Computed values

heavily Bi-doped diamond (Fd-3m, doping concentration 5.5 × 10²¹ cm⁻³, 3.12% of C lattice sites), neutral dopants in a periodic supercell, undoped r2SCAN lattice parameters, without SOC by LAK on r2SCAN geometries (remark: not checked against measurements; its carriers are neither clearly free nor bound) -> Ē(Bi p, VB) − E_VBM -1.54 eV, bottom of the Bi p level in the valence band (above the valence band edge) -1.88 eV, maximum energy of the Bi p level in the valence band, relative to the valence band maximum -1.16 eV, occupation of the Bi p level in the valence band 100 %, share on Bi of the Bi p level in the valence band 28 %